Compound & Space group & Case & Functional & Remark & Result \\
\hline
dissociation of adsorbed cyclo[CH$_2$CH$_2$CH$_2$CH$_2$CH$_2$CH$_2$] into adsorbed cyclo[CH$_2$CH$_2$CH$_2$CH$_2$CH$_2$CH] and adsorbed H on the Mo/Si-terminated tetragonal MoSi$_2$(110) slab & - & - & optB88-vdW//rev-vdW-DF2 & the same calculation in rev-vdW-DF2 missed its lab check & activation barrier from the adsorbed reactant 1.13 eV; energy of the transition state relative to the gas-phase reactant 0.38 eV \\
zinc-blende Si$_{0.5}$Ge$_{0.5}$ & F$\bar{4}$3m & P–vacancy defect pair ($\mathrm{P_{Ge}}$–$\mathrm{Va_{Ge}}$), ordered alloy, total magnetic moment 1 μB for q = 0 and 0 μB for q = -1 & DD-r²SCAN & the same atoms are lower as another defect; it has rearranged away from the named sites; a lower electronic state was found; such values missed their lab check & vertical emission energy if radiative (electron capture at charge 0) 0.36 eV; vertical photoionization energy (hole release from charge 0) 0.74 eV \\